Calculated properties

1. Sr4Zr3TiO12 in P-1, self-trapped hole: r2SCAN meta-GGA polaron stabilization energy 0.68 eV, level energy relative to the VBM (E − E_VBM) 1.81 eV, distortion energy E_dist 1.13 eV, barrier height for site-to-site hopping 0.28 eV